Calculated properties

Compound, Space group, Case, Functional, Result
As6S5, "P1, No. 1", NM calculation, r2SCAN+rVV10, theoretical density 3.52 g/cm³
HgAs2O6, "P-31m, No. 162", -, DFT-r2SCAN, net magnetic moment μ 0.00 μB/atom
Mg8Ni7RuRh8In8, "I-4m2, No. 119", "(112)-oriented surface, NM calculation", DFT-r2SCAN, specific surface energy 1.50 J/m²
CsAg2VSe3S, "P1, No. 1", -, DFT-r2SCAN, computed electronic band gap 0.84 eV
Tl2CS3, "C2/c, No. 15", (11-1)-oriented surface, r2SCAN+rVV10, specific surface energy 0.25 J/m²
CsHfTe2, "R-3m, No. 166", -, r2SCAN+rVV10, modulus of rigidity (G) 23 GPa; modulus of elasticity 58 GPa
Bi6SeO12, "R-3, No. 148", -, DFT-r2SCAN, theoretical density 8.81 g/cm³; decomposition energy (negative if stable) 103 meV per atom; cohesion energy 3.77 eV atom⁻¹
Zr6Ni7Ga16, "Fm-3m, No. 225", -, DFT-r2SCAN, E_f -0.51 eV atom⁻¹
AgTaW3S8, "P63/mmc, No. 194", -, DFT-r2SCAN, net magnetic moment μ 0.00 μB/atom
Ti8Ge16O47Se, "P1, No. 1", start: r²SCAN, GW (G₀W₀@r2SCAN), computed electronic band gap 4.55 eV
Sc4ZrN5, "Cmmm, No. 65", -, DFT-r2SCAN, net magnetic moment μ 0.00 μB/atom
FeAsO3, "C2/m, No. 12", -, r2SCANh, E_f -1.48 eV atom⁻¹